First-principles data

Cl segregant at the Σ11 (113)[1-10] STGB in fcc Ir (substituting on the most compressed Ir site, one solute atom per 0.86 nm²) was studied in r²SCAN (remark: this method missed its lab check), where its segregation energy ΔE_seg from a bulk Ir substitutional site (negative if bound) equals -0.08 eV.